Computed values

According to r²SCAN + transition-state theory, V_O in amorphous In-Ga-O (In:Ga = 2:1 at. ratio) (sample #8, 180 atoms) (remark: a learned potential made the glass; not checked against measurements; the highest saddle's energy is only estimated) has a log₁₀ Dq (cm² s⁻¹), q = +2, at 100 °C of -15.7, a log₁₀ Dq (cm² s⁻¹), q = +2, at 200 °C of -13.0, a log₁₀ Dq (cm² s⁻¹), q = +2, at 300 °C of -11.3 and a log₁₀ Dq (cm² s⁻¹), q = +2, at 400 °C of -10.0.

According to PBE0-D3(BJ)/SMD//B3LYP-D4 with no outer waters, the aqueous conversion of [Ce(C2H4NO2)2(H2O)5]⁺ (tricapped trigonal prismatic, doublet, ligand bound by 2 amine N and 2 carboxyl O) to [Ce(C2H4NO2)2(H2O)4]⁺ (square antiprismatic, doublet, ligand bound by 2 amine N and 2 carboxyl O) (balanced by liquid water; ligand, in any protonation state: glycinate) (remark: not checked against measurements) has a standard Gibbs energy difference (products − reactants) at 25 °C of -12.1 kJ mol⁻¹.